elementary step O₂* → 2O* on Ru(101̄5) in the presence of 5.9 C₂H₅* per nm², 1.35 nm² cell / r2SCAN+rVV10//rev-vdW-DF2 (remark: the same calculation in rev-vdW-DF2 missed its lab check on clean surfaces' barriers; it may split as it lands; the layer has a lower arrangement that the search missed; the layer rearranges into a higher form than its reference, and a lower one may exist; the search may have missed a lower arrangement of the layer) / activation energy from the adsorbed reactant 0.11 eV
dissociation of adsorbed CH₂NH₂ into adsorbed CH₂NH and H on Mo(111) / rev-vdW-DF2 (remark: this method missed its lab check) / activation energy from the adsorbed reactant 0.87 eV